DFT results

## Mg2AsCl (space group R3m), +1.5% biaxial strain in the (0001) plane
PBE+D3 results
energy relative to the unstrained cell: 3.043 meV/atom
mean in-plane stress, positive in tension: 1.082 GPa

## monoclinic CoO4Pt2Zn (space group P2/m, No. 10)
DFT-LDA results
remark: doubtful: the average over energy may be far from the value at the Fermi level itself, and can even change the other way
density of states within about 0.2 eV of the Fermi level: 0.596 states/eV per atom

## cubic K2NbO6Ta (space group Fm-3m, No. 225)
HSE06@PBE results
computed smallest direct gap: 3.678 eV

## orthorhombic O6PbSrZr2 (space group Pmm2, No. 25)
GW (G0W0 from PBEsol) results
computed smallest direct gap: 4.393 eV